| compound | case | method | remark | quadrupole coupling C_Q of ¹⁷O [MHz] |
|---|---|---|---|---|
| amorphous In-Ga-Zn oxide (In:Ga:Zn = 5:1:6) | O atom (bonded to 2 In and 2 Zn; 3.71 Å from the defect) at interstitial H (charge +1; as a hydroxyl; nearest metals In at 2.6 Å, In at 2.7 Å, In at 2.7 Å, Zn at 2.9 Å and Ga at 2.9 Å) | HSE06 on r²SCAN geometries | such values missed their lab check; a learned potential made the glass; includes a lasting rearrangement of the glass | 6.53 |